Simulation summary

formula & case & theory & remark & result \\
\hline
Hf(HBr)(NH)Br on the Hf/N-terminated (100) surface of HfN & - & r2SCAN+rVV10//rev-vdW-DF2 & the same calculation in rev-vdW-DF2 missed its lab check; the program warned about an electronic state & formation energy (against Hf(s), HBr(g), NH3(g) and H2(g)) -4.24 eV \\
N on O's site in amorphous InGaZnO4 of low density (4.75 g/cm³) & at an O site originally bonded to Ga at 1.81 Å, In at 2.05 Å, In at 2.21 Å, Fermi level at the conduction band minimum, against ½N2 and ½O2 & HSE06 hybrid DFT & a learned potential made the glass; not checked against measurements, and a related check on crystals missed; a single hole may be bound too weakly; one site in one model; may include the glass's own relaxation & formation energy (charge 0) 4.50 eV \\
CH2C adsorbed on the Mo/N-terminated (001) surface of β-Mo2N & - & optB88-vdW//rev-vdW-DF2 & the same calculation in rev-vdW-DF2 missed its lab check & formation energy (against CH4(g) and H2(g)) 1.26 eV \\
Si vacancy defect near the (001) Si/Si4O5N2 interface & 0.6 Å into the Si from interface 2, at a site bonded to 2 O + 2 Si, Fermi level at the VBM of Si, against Si & r2SCAN meta-GGA & one site in one model; includes a wider rearrangement of the stack; the carrier is trapped on other atoms nearby; a charge may be bound only by the small cell; not checked against measurements & formation energy (charge +1) 3.67 eV \\
SiBr2CH3 adsorbed on Si-terminated C49-TiSi2(021) (axes a < c < b) & - & r2SCAN+rVV10//rev-vdW-DF2 & the same calculation in rev-vdW-DF2 missed its lab check & formation energy (against CH4(g), SiH4(g), HBr(g) and H2(g)) -2.47 eV \\
Rh(CF3C(O)CC(CF3)O) adsorbed on Rh(211) & - & RPBE//rev-vdW-DF2 & the same calculation in rev-vdW-DF2 missed its lab check & formation energy (against Rh(s), H2O(g), CH4(g), HF(g) and H2(g)) 11.89 eV \\
Ta((CH3)3CN)(HN(CH3)2)(N(CH3)2)2N adsorbed on N-terminated ε-TaN(10-11) & - & RPBE//rev-vdW-DF2 & the same calculation in rev-vdW-DF2 missed its lab check & formation energy (against Ta(s), CH4(g), NH3(g) and H2(g)) 8.29 eV \\
CCC adsorbed on Ru(10-15) precovered with 14.8 O per nm² & 1.35 nm² cell & r2SCAN+rVV10//rev-vdW-DF2 & the same calculation in rev-vdW-DF2 missed its lab check on clean surfaces; the layer rearranges into a higher form than its reference, and a lower one may exist; the search may have missed a lower arrangement of the layer & formation energy (against CH4(g) and H2(g)) 8.58 eV; change in adsorption energy from the clean surface (positive if weaker) 4.31 eV \\
SiH3SiHSiH3 adsorbed on Si-terminated tetragonal MoSi2(112) precovered with 12.1 O per nm² & 1.24 nm² cell & r2SCAN+rVV10//rev-vdW-DF2 & the same calculation in rev-vdW-DF2 missed its lab check on clean surfaces; the surface itself rearranges; the layer has a lower arrangement that the search missed; may include a further rebuilding of the surface & formation energy (against SiH4(g) and H2(g)) -0.56 eV; change in adsorption energy from the clean surface (positive if weaker) 0.53 eV \\
interstitial molecular O2 in amorphous indium zinc oxide (In:Zn = 5:1) & site beside a cavity, triplet O2 when q = 0, no metal–O bond at either end, n-type limit with EF at the CBM, vs. O2 gas & HISS & a learned potential made the glass; not checked against measurements, and a related check on crystals missed; without dispersion; one site in one model & formation energy (charge 0) 0.60 eV; formation energy (charge -1) 0.04 eV \\
cyclo[C(CHCH)CHCHCHCH] adsorbed on Al-terminated RuAl(100) & - & optB88-vdW//rev-vdW-DF2 & the same calculation in rev-vdW-DF2 missed its lab check & formation energy (against CH4(g) and H2(g)) 7.06 eV \\
HCO adsorbed on Ru/Si-terminated CsCl-type RuSi(110) & - & RPBE//rev-vdW-DF2 & the same calculation in rev-vdW-DF2 missed its lab check & formation energy (against CH4(g), H2O(g) and H2(g)) 2.31 eV \\
SiBr2CH3 adsorbed on Si-terminated Mo3Si(110) & - & optB88-vdW//rev-vdW-DF2 & the same calculation in rev-vdW-DF2 missed its lab check & formation energy (against CH4(g), SiH4(g), HBr(g) and H2(g)) -3.00 eV \\
Ir(cod) adsorbed on Al/Ir-terminated IrAl(110) & cod: 1,5-cyclooctadiene & RPBE//rev-vdW-DF2 & the same calculation in rev-vdW-DF2 missed its lab check & formation energy (against Ir(s), CH4(g) and H2(g)) 8.92 eV \\
CHCHCHC_ads on nickel (111) & - & RPBE//rev-vdW-DF2 & the same calculation in rev-vdW-DF2 missed its lab check & formation energy (against CH4(g) and H2(g)) 5.91 eV \\
OH adsorbed on Al/Sc-terminated Al3Sc(111) & - & r2SCAN+rVV10//rev-vdW-DF2 & the same calculation in rev-vdW-DF2 missed its lab check & formation energy (against H2O(g) and H2(g)) -1.62 eV \\
interstitial H atom in the vicinity of the a-HfO2/a-InGa3Zn2O8 interface & 3.8 Å from interface 2 in a-HfO2, bonded to 1 O for q = +1 and to 3 Hf for q = -1, EF at the VBM of a-InGa3Zn2O8, relative to H2 molecules & r2SCAN meta-GGA & one site in one model; includes a wider rearrangement of the stack; not checked against measurements & formation energy (charge -1) 3.29 eV \\
V_O defect in amorphous In-Ga-Zn oxide, In/Ga/Zn = 2/1/3 & mean over 5 sampled sites with 2 In + 1 Zn around O, Fermi level at the conduction band bottom, relative to ½O2 & HSE06 hybrid DFT & a learned potential made the glass; not checked against measurements & formation energy (charge +2) 3.11 eV \\
one added water molecule (whole or as two hydroxyls) in amorphous In-Ga oxide (In:Ga = 1:5) & at a site beside a void where it rests at charge 0 as two hydroxyls, with O bonded to Ga at 1.85 Å, Ga at 2.17 Å, and O bonded to Ga at 1.87 Å, Ga at 1.94 Å, Fermi level at the conduction band minimum, against water vapour & DD-PBE0 & a learned potential made the glass; not checked against measurements, and a related check on crystals missed; without dispersion; one site in one model & formation energy (charge 0) -0.41 eV \\
Cl dopant at the O site of amorphous In-Ga-O with cation ratio In:Ga = 3:1 & O site with Ga–O = 1.93 Å and In–O = 2.14, 2.16, 2.27 Å before defect formation, EF = E_CBM, chemical potentials from ½Cl2 and ½O2 & HSE06 hybrid DFT & a learned potential made the glass; not checked against measurements; one site in one model & formation energy (charge +1) 2.27 eV \\
F dopant at the O site of amorphous In-Ga-O with cation ratio In:Ga = 1:2 & averaged over sites, Fermi level at EC, chemical potentials from ½F2 and ½O2 & DD-PBE0 & a learned potential made the glass; not checked against measurements; some sites trap no further electrons & formation energy (charge +1) -0.05 eV \\
H_i near the interfaces of the HfO2/SiO2/Si(001) stack & 1.6 Å into the amorphous SiO2 from interface 1, the upper (001) face of Si against SiO2, bonded to 1 Si at charge +1, bonded to 1 Si at charge -1, Fermi level at the VBM of Si, against H2 molecules & r2SCAN meta-GGA & one site in one model; probably a metastable form; not checked against measurements & formation energy (charge 0) 2.32 eV \\
amorphous gallium zinc oxide (Ga:Zn = 1:1 in atomic ratio) with interstitial oxygen & at a site where it rests at charge 0 as a peroxide ion, with O bonded to Ga at 1.98 Å, Zn at 2.15 Å, and O bonded to Ga at 1.92 Å, Zn at 1.98 Å, Zn at 2.15 Å, Fermi level at the conduction band minimum, against ½O2 & HSE06 (relaxed in HSE06) & a learned potential made the glass; not checked against measurements, and a related check on crystals missed; one site in one model & formation energy (charge 0) 1.09 eV; formation energy (charge -1) 0.11 eV; formation energy (charge -2) -1.56 eV \\
self-trapped holes (a peroxide at charge +2) in amorphous In-Ga-Zn oxide (In:Ga:Zn = 2:1:1) & on atoms within a few Å of an O site at the top of the valence band, originally bonded to Zn at 1.92 Å, Zn at 1.98 Å, Zn at 2.09 Å, In at 2.13 Å, Fermi level at the conduction band minimum, against the perfect film & HISS & a learned potential made the glass; not checked against measurements, and a related check on crystals missed; one site in one model & formation energy (charge +2) 3.92 eV \\